At the PBE+D3(BJ) level, Bi3SbTe6 (Pm) shows a volume of 34 Å³ per atom.

At the r2SCAN+D3(BJ) level, InGaSeTe (R3m) shows a volume of 30 Å³ per atom.

According to SevenNet-0 (machine-learned potential), WBa2TeO8 (I-4) has a volume of 18 Å³ per atom.

According to PBEsol, ordered V3Ge0.5Si0.5 (Pm-3) has a volume of 13 Å³ per atom.